First-principles data

formula & space group & functional & formation energy per atom [eV per atom] & lab value \\
\hline
CdS & P63/mmc, No. 194 & r2SCAN+rVV10 & -0.7 & CdS (P63mc): formation enthalpy -161.9 kJ/mol (single crystal, 298 K) \\